First-principles data

Formula	Symmetry	Case	Functional	Mean outward relaxation of the nearest neighbours around the defect [Å]	Greatest distance moved by any host atom [Å]
Al5P2Sb3	Imm2	neutral antisite antimony on the aluminum sublattice (next to 1 P and 3 Sb), periodic cell with 30 atoms	r²SCAN	0.250	0.415
La2ScPd4Si3	P-4m2	neutral lanthanum vacancy, periodic cell with 30 atoms	r²SCAN	-0.031	0.236
Mg4IrRhSn2	P-6m2	neutral Rh-on-Ir antisite, 32-atom cell	r²SCAN	0.004	0.014
In2PSb	P-3m1	neutral antimony vacancy (site 1 of 2), periodic cell with 36 atoms	r²SCAN	-0.008	0.136
YScPt4Al2	P-6m2	neutral platinum vacancy (next to 3 Al, 4 Pt, 3 Sc and 1 Y), periodic cell with 32 atoms	r²SCAN	-0.016	0.135
Nb5Pt4Cu	P4/mmm	neutral copper vacancy, periodic cell with 40 atoms	r²SCAN	-0.021	0.051
Hf4PtGa3	Pmm2	neutral gallium vacancy (site 3 of 3), periodic cell with 32 atoms	r²SCAN	-0.003	0.082
MgSn2O5	Cmc21	neutral tin vacancy (site 2 of 2), periodic cell with 32 atoms	HSE06	-0.100	1.070
Mg2Cd3HgTe6	P3m1	neutral Mg vacancy (site 2 of 2), 36-atom cell	r²SCAN	-0.169	0.251
Hf2SnGeO8	Pmmm	neutral antisite germanium on the tin sublattice, periodic cell with 48 atoms	HSE06	-0.120	0.132
Hf2PdNi3Al2	P-4m2	neutral antisite palladium on the nickel sublattice (site 1 of 3), periodic cell with 32 atoms	r²SCAN	0.051	0.059
stannous sulfide (SnS)	P21/m	neutral sulfur vacancy, periodic cell with 32 atoms	r2SCAN+rVV10	-0.259	0.344